DFT-r2SCAN gives LiCoF4 (space group Cmmm) (remark: not the ground state; doubtful) a directionally averaged hole effective mass (harmonic mean) of 4.160 m₀.
DFT-PBEsol predicts that Ti3TaC2N2 (space group R-3m) ((10-10) in-plane biaxial strain of +2.25%, no out-of-plane cell relaxation) has a calculated energy band gap of 0.00 eV.
DFT-HSE06 gives Fe2Co5Ni (space group I4/mmm) (ε_[001] = -2%, uniaxial) a calculated energy band gap of 0.00 eV.
DFT-r2SCAN predicts that FeRu6Sb (space group P4/mmm) (keeping the FeNi6Sb lattice) has an electronic DOS in a window of about ±0.2 eV centered on the Fermi energy of 0.746 states/eV per atom.
rev-vdW-DF2 predicts that C3H5NO2 (space group P-1) has a calculated energy band gap of 5.31 eV.
DFT-r2SCAN predicts that Ti4CoPd (space group P4/mmm) has an average volume per atom of 15.2 Å^3/atom.
SCAN+rVV10 gives PbMgS2 (space group I-42d) a formation enthalpy of -1.00 eV per atom.
DFT-r2SCAN gives vanadium carbide (VC) (space group P-6m2) a polycrystalline longitudinal sound velocity of 9.454 km/s, a speed of sound (shear waves, polycrystal) of 5.351 km/s and a Debye characteristic temperature from elastic data of 842.8 K.